Simulation summary

compound  symmetry  method  remark  result
intermetallic IrRhPt₄Al₄  C2/m, no. 12  r2SCAN+rVV10  doubtful: it includes the strain energy of another functional's geometry  mixing enthalpy with respect to P3̄m1 RhPt₂Al₂ and P3̄m1 IrPt₂Al₂ 0.468 meV atom⁻¹
LiAgPb₂I₆ (lithium silver lead iodide)  R3, no. 146  DFT-HSE06  -  calculated E_g (direct) 3.280 eV